Computed values

SevenNet-0+D3(BJ) (machine-learned potential) gives Ba5Bi2OSe (P4/mmm) a volume of 38.0 Å³ per atom.
DFT-HSE06 gives Cd7BeS6Se2 (P3m1) (-1% biaxial strain in the (11-20) plane) a lattice constant a of 4.101 Å, a lattice constant c of 26.86 Å, a density of 4.812 g/cm³, a mean distance to the nearest neighbour of 2.474 Å, a shortest distance from Cd to its first shell of neighbours of 2.527 Å and a longest distance from Cd to its first shell of neighbours of 2.636 Å.
DFT-PBEsol gives VPO<sub>5</sub> (oxovanadium(V) phosphate) (P4<sub>2</sub>/mbc) (remark: without LO-TO splitting) a highest zone-center phonon frequency of 1180 cm⁻¹.
DFT-r2SCAN predicts that NiPtCo<sub>6</sub> (P4/nmm) has a net magnetic moment of 1.56 μB per atom.
DFT-r2SCAN predicts that BiN<sub>2</sub>F<sub>5</sub> (Immm) (-1.5% isotropic strain within the (100) plane) has a calculated band gap of 3.15 eV.
PET-OMat-S (machine-learned potential) gives HfFe<sub>5</sub>B<sub>2</sub> (Immm) a formation energy of -0.33 eV per atom.
DFT-r2SCAN predicts that ordered Rb<sub>0.5</sub>Na<sub>2.5</sub>As (P3m1) has a formation energy of -0.51 eV per atom.
PBEsol+DMFT predicts that NbNiSi (Imm2) has a calculated band gap of 0.00 eV.